Computed values

Te3TiZr (space group P2_1/m), (010) surface plane, 5.7 Å film
functional: DFT (LDA)
E_vac − EF: 4.78 eV

GaO5SrTa (space group C2/c)
functional: N12-SX
computed minimum direct energy gap: 5.534 eV

C3Ta2Y2 (space group C2/m), (001) surface plane, 10.9 Å film
functional: DFT (LDA)
E_vac − EF: 4.05 eV

AgAu8 (space group I4/mmm)
functional: EAM (force field)
c44: 44.59 GPa
Hill-averaged Poisson ratio: 0.413
aggregate compressional wave velocity VP: 3.295 km/s
polycrystalline transverse sound velocity: 1.265 km/s
Debye characteristic temperature from elastic data: 166.4 K

CoNbSi (space group P4/nmm), (001) surface plane, 18.5 Å film
functional: vdW-DF-cx
density of states within about 0.2 eV of the Fermi energy: 0.530 states/eV per atom

AgLa5Zn4 (space group P4/mmm), (110) surface plane, 10.5 Å film
functional: DFT-HSE06
computed electronic band gap: 0.00 eV

Ca5Ag (space group P4/mmm), (110) surface, 8.0 Å film
functional: DFT-PBEsol
E_vac − EF: 2.83 eV

CoGaMn (space group I4mm)
functional: DFT-r2SCAN
softest optical mode frequency at q = 0 (negative if unstable): 198.5 1/cm